Calculations on a surface Ru atom (bonded to H and 9 Ru; level with the adsorbate-free surface's top heavy atom) beside intact adsorbed SiH3(NiPr2) on bare Ru(0001) (coverage 0.99 per nm²) with r2SCAN+rVV10 (remark: at best metastable, as a reacted form is lower) yield a r(Ru-H) of 1.97 angstrom, a min. Ru-Ru bond distance of 2.59 angstrom and a maximum Ru–Ru bond length of 2.72 angstrom.
Calculations on a surface Ru atom (bonded to H, 6 Al and 4 Ru; level with the adsorbate-free surface's top heavy atom) beside reacted (benzene)(1,3-cyclohexadiene)ruthenium (split into C12H13Ru (on Al and Ru) and H (on Ru)) on bare RuAl(110) (coverage 1.00 per nm²) with r2SCAN+rVV10 (remark: other products may be lower) yield a r(Ru-H) of 1.80 angstrom, a shortest Ru–Al bond length of 2.56 angstrom, a longest Ru–Al bond length of 2.62 angstrom, a min. Ru-Ru bond distance of 2.95 angstrom and a maximum Ru–Ru bond length of 3.03 angstrom.